compound	symmetry	system	method	result
Pb₄ZnSe₅	R3̄m, #166	lattice fixed to that of Pb₄CdSe₅	HSE06	computed smallest direct gap 0.727 eV
FeAu	R-3m	-	PBEsol+DMFT	computed Eg 0.00 eV